DFT results

PdPtIn3Ga (Pma2, orthorhombic), 2 + 2 superlattice
functional: DFT-r2SCAN
remark: doubtful: differences from other cells or methods may come from unequal k-meshes, smearings or other settings
average bond length from Pd to its 8 closest atoms: 2.731 Å

PdAuSn8 (C222, orthorhombic), 1 + 1 superlattice
functional: DFT-r2SCAN
average bond length from Pd to its 8 closest atoms: 2.809 Å